compound & symmetry & system & theory & remark & isotropic hf interaction constant a of ⁶⁹Ga [MHz] & ⁶⁹Ga anisotropic hyperfine parameter b (A∥ = a + 2b) [MHz] \\
\hline
GaN & - & complex of Fe at the Ga position and As at the N position, charge +2, spin 5/2, about Cs symmetry, nucleus: Ga with 4 N at 1.93 to 1.96 Å, 3.29 Å from the atom with the most spin, mean of 2 alike & DD-PBE0 on HSE06 geometries & a state with opposed spins is lower; not HSE06's ground state; the isotropic part lacks core polarization & 6.55 & 1.22 \\
GaAs & - & complex of Si at the As position and O at the As position, charge -1, spin 1/2, about C1 symmetry, nucleus: Ga with 3 As at 2.46 to 2.47 Å, with the most spin & HSE06 hybrid DFT & this charge is never the stable one; the isotropic part lacks core polarization & 1823 & 77.1 \\
beta-Ga$_2$O$_3$ & C2/m & Rh at the Ga position, charge +1, spin 1/2, on the Ga site with 6 O at a mean 2.00 Å, about Cs symmetry, nucleus: Ga with 4 O at 1.82 to 1.88 Å, 3.36 Å from the atom with the most spin, mean of 2 alike & HSE06 hybrid DFT & the isotropic part lacks core polarization & -18.0 & -0.43 \\
GaP & - & Li at the Ga position, charge -1, spin 1/2, about C3v symmetry, nucleus: Ga with 4 P at 2.34 to 2.38 Å, 2.34 Å from the atom with the most spin, mean of 3 alike & DD-PBE0 on HSE06 geometries & the isotropic part lacks core polarization & -40.1 & 2.34 \\
monoclinic ZrO$_2$ & P2$_1$/c & Ga at the Zr position, charge 0, spin 1/2, about C1 symmetry, nucleus: Ga with 6 O at 1.91 to 2.16 Å, part of the defect, 2.16 Å from the atom with the most spin & HSE06 hybrid DFT & a lower, rearranged state exists; the isotropic part lacks core polarization & -40.3 & -0.72 \\
wurtzite AlN & P63mc & Ga on Al's site next to a vacancy of N, charge +2, spin 1/2, about Cs symmetry, nucleus: Ga with 3 N at 1.89 to 1.90 Å, part of the defect and with the most spin & DD-PBE0 on HSE06 geometries & the isotropic part lacks core polarization & 152 & 40.2 \\